{"formula": "bare W(110)", "case": "tris(cyclopentadienyl)lanthanum adsorbed on a full inhibitor layer of (dimethylamino)trimethylsilane (bound by SiMe3(NMe2) → SiC5H14N* + ½ H2; 2.0 per nm²), less one molecule per cell,, 1.48 nm² cell, gas at 10 Pa", "xc": "transition-state theory on rev-vdW-DF2//r²SCAN+rVV10", "remark": "not checked against measurements; with estimated vibrations", "log10 of the equilibrium fractional coverage by the intact molecule, ignoring reactions (250 °C)": 0.0}
{"formula": "bare Ru(0001)", "case": "HfCl4 adsorbed on a full inhibitor layer of 1-hexene (bound by BuCHCH2 → C6H11* + ½ H2; 4.4 per nm²), less one molecule per cell,, 1.57 nm² cell, gas at 10 Pa", "xc": "transition-state theory on optB88-vdW//r²SCAN+rVV10", "remark": "not checked against measurements; it binds more strongly between the inhibitors; rates may be too high at low temperature; with estimated vibrations", "log10 of the equilibrium fractional coverage by the intact molecule, ignoring reactions (250 °C)": -4.7}
{"formula": "OH-terminated amorphous SiO2 (4.1 OH nm⁻²)", "case": "bis(ethylcyclopentadienyl)ruthenium adsorbed on a full inhibitor layer of phenylphosphonic acid (bound by PhPO3H2 + OH* → PC6H6O3* + H2O; 3.4 per nm²), 1.45 nm² cell, gas at 10 Pa", "xc": "transition-state theory on optB88-vdW//r²SCAN+rVV10", "remark": "not checked against measurements; one patch of a glass that a learned potential made; the slab has a lower form; with estimated vibrations", "log10 of the equilibrium fractional coverage by the intact molecule, ignoring reactions (250 °C)": -6.8}
{"formula": "bare (111) face of copper", "case": "(cyclopentadienyl)trimethoxohafnium adsorbed on a full inhibitor layer of acetylacetone (enol) (bound by Hacac → C5H7O2* + ½ H2; 2.7 per nm²), 1.48 nm² cell, gas at 10 Pa", "xc": "transition-state theory on r²SCAN+rVV10", "remark": "not checked against measurements; the inhibitors move aside, over an unknown barrier; with estimated vibrations", "log10 of the equilibrium fractional coverage by the intact molecule, ignoring reactions (250 °C)": -9.1}
{"formula": "amorphous Si3N4 with 4.3 NH2 and 4.3 NH per nm², carrying the product of CoCp(CO)2 → Co(C5H5)(CO)* + CO", "case": "H2 adsorbed, 1.16 nm² cell, gas at 10 Pa", "xc": "transition-state theory on r²SCAN+rVV10", "remark": "not checked against measurements; one patch of a glass that a learned potential made; the precursor's own reaction is doubtful; the slab has a lower form", "log10 of the equilibrium fractional coverage by the intact molecule, ignoring reactions (250 °C)": -8.1}
{"formula": "aminated (001) surface of monoclinic HfO2 with bridging NH2 and OH densities of 3.8 and 3.8 nm⁻², respectively", "case": "HfCl4 adsorbed, 1.06 nm² cell, gas at 10 Pa", "xc": "transition-state theory on HSE06-D3(BJ)//r²SCAN+rVV10", "remark": "not checked against measurements; the slab has a lower form", "log10 of the equilibrium fractional coverage by the intact molecule, ignoring reactions (250 °C)": 0.0}
{"formula": "wz-CoO(0001) with 5.7 bridging OH nm⁻², as a model of the native oxide on cobalt", "case": "bis(ethylbenzene)molybdenum adsorbed, 1.40 nm² cell, gas at 10 Pa", "xc": "transition-state theory on r²SCAN+rVV10", "remark": "not checked against measurements", "log10 of the equilibrium fractional coverage by the intact molecule, ignoring reactions (250 °C)": -4.5}
{"formula": "clean TiN (100) facet", "case": "MoCl5 adsorbed on a full inhibitor layer of p-toluidine (bound by toluidine → C7H8N* + ½ H2; 5.6 per nm²), less one molecule per cell,, 1.78 nm² cell, gas at 10 Pa", "xc": "transition-state theory on optB88-vdW//r²SCAN+rVV10", "remark": "not checked against measurements; each molecule is taken to wait as the bound ion; the adsorbed precursor is ionized, so this holds only at about one per cell; with estimated vibrations", "log10 of the equilibrium fractional coverage by the intact molecule, ignoring reactions (400 °C)": -3.7}